compound; case; method; remark; result
the aqueous cleavage of the Si-N bond of Si(NHSiH3)2F-NHSiH3 (a cluster model of silicon nitride) by acid hydrolysis with H3O⁺; 3 further explicit waters, etchant at 1 mol/L, associative path; ωB97M-V/C-PCM//B3LYP-D4; "this method missed its lab check; the change with temperature is unreliable; ωB97M-V's Si-N barriers are far below those from measured etch rates"; "log10(k_Eyring/s⁻¹) per bond at 80 °C with 1 mol/L etchant 4.9; log10(k_Eyring/s⁻¹) per bond at 160 °C with 1 mol/L etchant 4.7"
aqueous cleavage of the Si-H bond of Si(OH)-H on an edge of a ten-atom cage cut from silicon and capped with H, as on a (100) face (a cluster model of silicon) by water (helped by NH3); with 3 extra explicit water molecules and 1 M etchant, via an associative route; PBE0-D3(BJ)/SMD//B3LYP-D4; "this method missed its lab check; the change with temperature is unreliable; rough, as its top isn't a saddle"; log10(k_Eyring/s⁻¹) per bond at 80 °C with 1 mol/L etchant 0.6
the aqueous cleavage of the Si-Si bond of SiF3-SiF3 (a cluster model of silicon) by water; 3 further explicit waters, in pure water, associative path; LC-ωPBE-D3(BJ)/SMD//B3LYP-D4; "this method missed its lab check; the change with temperature is unreliable"; "log10 of the Eyring rate constant per bond (s⁻¹) in pure water at 80 °C 2.3; log10 of the Eyring rate constant per bond (s⁻¹) in pure water at 160 °C 4.3"
oxidation of the Ge–Si bond in the SiGe cluster model GeH₂(SiH₃)-SiH₃ by H₂O₂ in aqueous solution; no additional explicit waters, 1 M etchant, concerted oxidation; r²SCAN-D4/SMD//B3LYP-D4; "this method missed its lab check; the change with temperature is unreliable; another saddle is lower in this method; ωB97M-V's barriers for Ge and SiGe are far above those from measured etch rates"; log10(k_Eyring/s⁻¹) per bond at 80 °C with 1 mol/L etchant -11.3
wet-etch step in which HF in water breaks the Si–Si bond of the SiH₃-SiH₃ model of silicon; with 4 extra explicit water molecules and 1 M etchant, via an associative route; PBE0-D3(BJ)/SMD//B3LYP-D4; "this method missed its lab check; the change with temperature is unreliable; a structure keeps a stray imaginary mode"; log10(k_Eyring/s⁻¹) per bond at 80 °C with 1 mol/L etchant -3.7
aqueous Si-F hydrolysis on post-halogen-etch Si (Si(SiH₃)₃-F cluster) with H₃O⁺ as the acid; reactants plus 6 explicit H2O, etchant conc. 1 M, direct non-adduct route; r²SCAN-D4/SMD//B3LYP-D4; "this method missed its lab check; the change with temperature is unreliable; probably too high, as the hydronium must stay beside the bond"; "log10(k_Eyring/s⁻¹) per bond at 80 °C with 1 mol/L etchant 2.8; log10(k_Eyring/s⁻¹) per bond at 160 °C with 1 mol/L etchant 3.1"
Ge-H bond oxidation by H₂O₂ with NH₃ in aqueous solution, Ge(SiH₃)₃-H cluster model of SiGe; one-step oxidation mechanism, with 3 additional explicit waters, etchant as a preformed complex at 1 M; r²SCAN-D4/SMD//B3LYP-D4; "this method missed its lab check; the change with temperature is unreliable; B3LYP-D4 and ωB97M-V disagree, so the saddle may be misplaced; ωB97M-V's barriers for Ge and SiGe are far above those from measured etch rates"; base-10 logarithm of the per-bond Eyring rate in s⁻¹ at 80 °C and a pre-associated etchant concentration of 1 mol L⁻¹ -1.6
aqueous-phase oxidation of GeH₃-SiH₃ (a cluster representing SiGe) at the Ge-Si bond by the ClO⁻ ion; one-step oxidation, [etchant] = 1 M, 3 extra explicit H2O; DLPNO-CCSD(T)/CBS//B3LYP-D4 plus ωB97M-V/SMD solvation; "this method missed its lab check; the change with temperature is unreliable; only the oxidant's O transfer was searched, and its Cl transfer may be much faster; ωB97M-V's barriers for Ge and SiGe are far above those from measured etch rates"; log10(k_Eyring/s⁻¹) per bond at 80 °C with 1 mol/L etchant 2.6
the aqueous cleavage of the Al-As bond of AlCl2(H2O)-AsH2 (a cluster model of AlAs) by HF; 3 further explicit waters, etchant at 1 mol/L, direct path with no adduct; ωB97M-V/C-PCM//B3LYP-D4; "this method missed its lab check; the change with temperature is unreliable; the metal has fewer neighbors than in many solids, so may react far more easily than its film; the metal may hold too few waters; ωB97M-V's barriers on metals are below measured ones"; log10(k_Eyring/s⁻¹) per bond at 80 °C with 1 mol/L etchant 1.7
HF-induced Mo–N bond rupture in the oxidized molybdenum nitride surface model MoO₂(OH)-NHMoO₂OH under aqueous conditions; with 3 extra explicit water molecules and 1 M etchant, route where the new group first attaches to the metal; r²SCAN-D4/SMD//B3LYP-D4; "this method missed its lab check; the change with temperature is unreliable; the metal has fewer neighbors than in many solids, so may react far more easily than its film; the metal may hold too few waters; ωB97M-V's barriers on metals are below measured ones; forms with a further bridge, which can be much lower, were left out"; log10(k_Eyring/s⁻¹) per bond at 80 °C with 1 mol/L etchant 11.1
aqueous cleavage of the Si-C bond of SiF3-CH2SiH3 (a cluster model of SiC or SiCO) by water (helped by ethylenediamine); with 3 extra explicit water molecules and 1 M etchant, via an associative route; r²SCAN-D4/SMD//B3LYP-D4; "this method missed its lab check; the change with temperature is unreliable"; log10(k_Eyring/s⁻¹) per bond at 80 °C with 1 mol/L etchant -5.7
aqueous-phase In–O bond scission in the In₂O₃ cluster model In(OH)₂(H₂O)-OIn(OH)₂(H₂O) by CH3COOH; with 3 extra explicit water molecules and 1 M etchant, route where the new group first attaches to the metal; r²SCAN-D4/SMD//B3LYP-D4; "this method missed its lab check; the change with temperature is unreliable; the metal has fewer neighbors than in many solids, so may react far more easily than its film; the metal may hold too few waters; ωB97M-V's barriers on metals are below measured ones; forms with a further bridge, which can be much lower, were left out"; log10(k_Eyring/s⁻¹) per bond at 80 °C with 1 mol/L etchant 6.7
HF-mediated Sc–N bond scission in the ScN model cluster Sc(OH)₂(H₂O)-NHSc(OH)₂(H₂O) in water; with 3 extra explicit water molecules and 1 M etchant, route where the new group first attaches to the metal; PBE0-D3(BJ)/SMD//B3LYP-D4; "this method missed its lab check; the change with temperature is unreliable; the metal has fewer neighbors than in many solids, so may react far more easily than its film; the metal may hold too few waters; ωB97M-V's barriers on metals are below measured ones; forms with a further bridge, which can be much lower, were left out"; log10(k_Eyring/s⁻¹) per bond at 80 °C with 1 mol/L etchant 5.6
HCl-induced Hf–N bond rupture in the oxidized hafnium nitride surface model HfF₃-NH₂ under aqueous conditions; 3 additional explicit water molecules, 1 M preassociated etchant, incoming ligand binds to the metal first; LC-ωPBE-D3(BJ)/SMD//B3LYP-D4; "this method missed its lab check; the change with temperature is unreliable; the metal has fewer neighbors than in many solids, so may react far more easily than its film; the metal may hold too few waters; ωB97M-V's barriers on metals are below measured ones"; base-10 logarithm of the per-bond Eyring rate in s⁻¹ at 80 °C and a pre-associated etchant concentration of 1 mol L⁻¹ 5.7
HCl-mediated Ga–As bond scission in the GaAs model cluster Ga(OH)₂(H₂O)-AsH₂ in water; 3 additional explicit water molecules, 1 M preassociated etchant, incoming ligand binds to the metal first; r²SCAN-D4/SMD//B3LYP-D4; "this method missed its lab check; the change with temperature is unreliable; the metal has fewer neighbors than in many solids, so may react far more easily than its film; the metal may hold too few waters; ωB97M-V's barriers on metals are below measured ones"; base-10 logarithm of the per-bond Eyring rate in s⁻¹ at 80 °C and a pre-associated etchant concentration of 1 mol L⁻¹ 2.6
the aqueous oxidation of the Si-Ge bond of SiF3-Ge(GeH3)3 (a cluster model of SiGe) by HO2⁻; 3 further explicit waters, etchant at 1 mol/L, multistep oxidation; ωB97M-V/C-PCM//B3LYP-D4; "this method missed its lab check; the change with temperature is unreliable; another path, with a much lower barrier, may be taken instead; ωB97M-V's barriers for Ge and SiGe are far above those from measured etch rates"; log10(k_Eyring/s⁻¹) per bond at 80 °C with 1 mol/L etchant 6.9